First-principles data

Compound, Space group, System, Functional, Remark, Total magnetization of the cell [μB], Highest spin moment of any atom [μB]
MoSTe, Pnma, "N dopant on a S site, 1 out of 8", HSE03, doubtful, 0.000, 0.000
C40 CrSi2, P6222, "Mn substituting for Si, 1 in 18", r2SCAN+rVV10, -, 4.964, 3.319
LuGe2TaO8, I-4, "neutral Ge vacancy defect (site 2 of 2), cell size N_atoms = 24", DFT (PBEsol), -, 4, 0.611
SrCa3Sn4O12, Pm, "Al dopant on a Sn site (site 2 of 2), 1 out of 8", DFT (r2SCAN), -, 1, 0.406
LiCl, F-43m, "Pb dopant on a Li site, 1 out of 27", SCAN+rVV10, -, 1, 0.303
W3ReS4Se4, Pmm2, "Te dopant on a Se site (site 2 of 2), 1 out of 8", HISS, -, 1.556, 0.635
ScInTe3, Cc, "Mn dopant on a Sc site, 1 out of 6", r2SCAN+rVV10, "doubtful: the moment doesn't fit the electron count, so bands are partly filled on this k-mesh", 4.145, 4.324
In3Al2As2Sb3, R3m, "Sn dopant on a Sb site (site 1 of 3), doped with 16.7% tin", DFT (r2SCAN), doubtful, 0.276, 0.091